First-principles data

Mo$_{6}$W$_{3}$V$_{2}$Ta [#65] by r2SCAN -> mean Bader charge (Ta) 0.25 e, mean Bader charge (V) 0.57 e, mean Bader charge (W) -0.10 e, mean Bader charge (Mo) -0.18 e
C$_{12}$H$_{12}$BN$_{8}$O$_{4}$PbRe [#2] by r2SCAN+rVV10 -> mean Bader charge (Pb) 1.40 e, mean Bader charge (Re) 2.90 e, mean Bader charge (B) 2.32 e, mean Bader charge (C) 0.61 e, mean Bader charge (O) -0.95 e, mean Bader charge (N) -1.44 e
Zn$_{5}$CoY$_{6}$ [#71] by r2SCAN -> mean Bader charge (Y) 1.46 e, mean Bader charge (Co) -1.66 e, mean Bader charge (Zn) -1.42 e
NpIn$_{2}$ScO$_{8}$ [#65] by r2SCAN -> mean Bader charge (Sc) 2.13 e, mean Bader charge (In) 2.01 e, mean Bader charge (Np) 2.95 e, mean Bader charge (O) -1.14 e
Ge$_{8}$Se$_{7}$S [#2] by r2SCAN+rVV10 -> mean Bader charge (Ge) 0.70 e, mean Bader charge (Se) -0.68 e, mean Bader charge (S) -0.86 e
Ce$_{2}$Br$_{5}$Cl [#6] by r2SCAN+U -> mean Bader charge (Ce) 2.04 e, mean Bader charge (Br) -0.67 e, mean Bader charge (Cl) -0.73 e
AgSbF6 [P42/mcm] by r2SCAN -> mean Bader charge (Ag) 0.90 e, mean Bader charge (Sb) 3.40 e, mean Bader charge (F) -0.72 e
CaMg2OsH8 [P-3m1] by r2SCAN -> mean Bader charge (Ca) 1.56 e, mean Bader charge (Mg) 1.68 e, mean Bader charge (Os) -0.43 e, mean Bader charge (H) -0.56 e
AuRhBa$_{2}$ [#38] by r2SCAN -> mean Bader charge (Ba) 1.15 e, mean Bader charge (Rh) -1.17 e, mean Bader charge (Au) -1.12 e
Ga$_{12}$Y$_{4}$Ge [#229] by r2SCAN -> mean Bader charge (Y) 1.58 e, mean Bader charge (Ga) -0.50 e, mean Bader charge (Ge) -0.35 e
C$_{15}$H$_{11}$ClO$_{4}$ [#4] by r2SCAN+rVV10 -> mean Bader charge (C) 0.23 e, mean Bader charge (H) 0.14 e, mean Bader charge (O) -1.20 e, mean Bader charge (Cl) -0.23 e
Bi$_{2}$PtOsZr$_{2}$ [#122] by r2SCAN -> mean Bader charge (Zr) 1.63 e, mean Bader charge (Os) -1.56 e, mean Bader charge (Pt) -1.61 e, mean Bader charge (Bi) -0.05 e
Ru$_{4}$MgY$_{5}$ [#123] by r2SCAN -> mean Bader charge (Y) 1.44 e, mean Bader charge (Mg) -0.33 e, mean Bader charge (Ru) -1.72 e
La2MnRhSi4 [Amm2] by r2SCAN -> mean Bader charge (La) 1.46 e, mean Bader charge (Mn) 0.47 e, mean Bader charge (Rh) -1.02 e, mean Bader charge (Si) -0.59 e
ZnPdIrMg [#47] by r2SCAN -> mean Bader charge (Mg) 1.61 e, mean Bader charge (Ir) -1.28 e, mean Bader charge (Pd) -0.77 e, mean Bader charge (Zn) 0.44 e
Ir$_{5}$NbTi$_{6}$ [#65] by r2SCAN -> mean Bader charge (Ti) 1.45 e, mean Bader charge (Nb) -0.08 e, mean Bader charge (Ir) -1.73 e
Ba6RhPt2 [Pnnm] by r2SCAN -> mean Bader charge (Ba) 0.90 e, mean Bader charge (Rh) -1.86 e, mean Bader charge (Pt) -1.77 e
IrLa$_{3}$NSe [#11] by r2SCAN+rVV10 -> mean Bader charge (La) 1.60 e, mean Bader charge (Ir) -1.77 e, mean Bader charge (N) -1.65 e, mean Bader charge (Se) -1.39 e
PdHf$_{2}$Si$_{2}$ [#71] by r2SCAN -> mean Bader charge (Hf) 1.51 e, mean Bader charge (Pd) -1.25 e, mean Bader charge (Si) -0.89 e
In$_{2}$BiNaCl$_{6}$ [#14] by r2SCAN+rVV10 -> mean Bader charge (Na) 0.88 e, mean Bader charge (Bi) 1.76 e, mean Bader charge (In) 0.81 e, mean Bader charge (Cl) -0.71 e
ZnZr$_{4}$C$_{2}$Sb [#187] by r2SCAN -> mean Bader charge (Zr) 1.63 e, mean Bader charge (Zn) -1.08 e, mean Bader charge (C) -2.20 e, mean Bader charge (Sb) -1.03 e
NpCs$_{2}$O$_{2}$F$_{4}$ [#12] by r2SCAN+U -> mean Bader charge (Cs) 0.93 e, mean Bader charge (Np) 2.99 e, mean Bader charge (O) -0.92 e, mean Bader charge (F) -0.75 e
PtBa$_{5}$ [#8] by r2SCAN -> mean Bader charge (Ba) 0.41 e, mean Bader charge (Pt) -2.03 e
ZnPtPdMg [#216] by r2SCAN -> mean Bader charge (Mg) 1.62 e, mean Bader charge (Pd) -0.71 e, mean Bader charge (Pt) -1.39 e, mean Bader charge (Zn) 0.48 e
Pt$_{8}$Ni$_{2}$Ta [#12] by r2SCAN -> mean Bader charge (Ta) 1.89 e, mean Bader charge (Ni) 0.47 e, mean Bader charge (Pt) -0.35 e
CaLiCs$_{2}$I$_{5}$ [#36] by r2SCAN+rVV10 -> mean Bader charge (Cs) 0.82 e, mean Bader charge (Li) 0.89 e, mean Bader charge (Ca) 1.53 e, mean Bader charge (I) -0.81 e
PdLa$_{4}$ [#87] by r2SCAN -> mean Bader charge (La) 0.46 e, mean Bader charge (Pd) -1.84 e
TiH$_{2}$I$_{3}$ [#194] by r2SCAN+U+rVV10 -> mean Bader charge (Ti) 1.63 e, mean Bader charge (H) -0.01 e, mean Bader charge (I) -0.54 e
CoGa3 [Cmcm] by r2SCAN -> mean Bader charge (Co) -0.47 e, mean Bader charge (Ga) 0.16 e
MnHg$_{3}$Te$_{4}$ [#215] by r2SCAN+rVV10 -> mean Bader charge (Hg) 0.18 e, mean Bader charge (Mn) 0.96 e, mean Bader charge (Te) -0.37 e
In$_{9}$Fe$_{4}$Sc$_{11}$ [#65] by r2SCAN -> mean Bader charge (Sc) 1.38 e, mean Bader charge (Fe) -1.28 e, mean Bader charge (In) -1.12 e
Ba3Zn2(BO3)3F [Pnma] by r2SCAN -> mean Bader charge (Ba) 1.66 e, mean Bader charge (Zn) 1.33 e, mean Bader charge (B) 2.40 e, mean Bader charge (O) -1.55 e, mean Bader charge (F) -0.86 e